compound  space group  case  theory  remark  result
IrSi3U  I4mm  neutral Vac_U defect, 25 atoms per supercell, pure elements as reference  DFT-PBEsol  -  formation energy E_f 2.3 eV
BiSb2GaSe6  -  sheet  HSEsol  doubtful  CBM depth below vacuum 4.7 eV
Al2In3P3Sb2  Cm  -  DFT-r2SCAN  -  formation enthalpy -0.4 eV atom⁻¹
Ca2MnO6Ta  P2_1/m  neutral Vac_Ta defect, 40-atom supercell  DFT-PBEsol  -  density of states within about 0.4 eV of the Fermi energy 0.149 states/eV per atom; spin polarisation in the vicinity of the Fermi level 99.61 %; net spin magnetisation per cell 11 Bohr magnetons; maximum local spin moment 2.504 Bohr magnetons